| Crystal | Space group | Case | Theory | Remark | Equilibrium activation energy Q for diffusion via N vacancies in the Ti-rich limit, measured from its lowest-energy site [eV] | Equilibrium Ea for N-vacancy-assisted diffusion from the ground-state site, N-rich [eV] |
|---|---|---|---|---|---|---|
| TiN | Fm-3m | dissolved Sn, rich limits set by the pure elements or spontaneous vacancies, ignoring other compounds | r²SCAN | this method missed its lab check | 5.68 | 12.33 |